Compound  Symmetry  Theory  Effective density of valence states at 300 K [per cm³]  Distance to the next valence band of its spin [eV]  Distance to the valence top of the other spin [eV]
monoclinic NaCo2F6  C2/m, No. 12  r2SCAN+U  2.1e+21  0.97  1.30